compound	space group	functional	result
KCoCl₃	Pnma	r2SCAN+U	energy of formation -1.53 eV per atom
BiAu₃F₆	Im3̄m	r²SCAN	density 5.01 g/cm³; cohesive energy 3.00 eV/atom
Li2MoCl6	R-3	r2SCAN+U+rVV10	net moment 0.22 μB per atom
NaEuO₂	I4₁/amd	r²SCAN	density 5.96 g/cm³; cohesive energy 4.80 eV/atom